Calculated properties

At the HSE06 on r2SCAN+rVV10 geometries level, a free-standing (110) film of 8 cation layers cut from tetragonal (P42/nmc) HfO2 (indexed on a 3.6 × 3.6 × 5.2 Å cell, with 2 H2O taken up on each face per 26 Å² cell) (remark: this method missed its lab check; it may have no barrier to the lower form; sensitive to the arrangement of H; only metastable; the k-mesh can miss a band edge) shows an ionisation energy (from the bulk band edge, mean of both faces) of 6.66 eV. At the one-shot HSE06 on r2SCAN+rVV10 orbitals and geometries level, an isolated slab with 2 metal-atom layers built from bulk ferroelectric Pca21 Hf0.5Zr0.5O2 in the (100) orientation (polar axis: c, ordering: alternate Hf/Zr planes, surface substitution: O → 2 F, count on each face: 2 per 26 Å² cell) (remark: this method missed its lab check; the k-mesh can miss a band edge) shows an ionisation energy (from the bulk band edge, polarization's positive face) of 10.43 eV and an ionisation energy (from the bulk band edge, polarization's negative face) of 10.36 eV. At the one-shot HSE06 on r2SCAN+rVV10 orbitals and geometries level, a free-standing (-111) film of 6 cation layers cut from monoclinic (P21/c) ZrO2 (with 2 H2O taken up on each face per 44 Å² cell) (remark: not checked against measurements; sensitive to the arrangement of H; the k-mesh can miss a band edge) shows an ionisation energy (mean of both faces) of 7.34 eV, an electron affinity (mean of both faces) of 1.98 eV and a calculated band gap (counting any surface states) of 5.37 eV.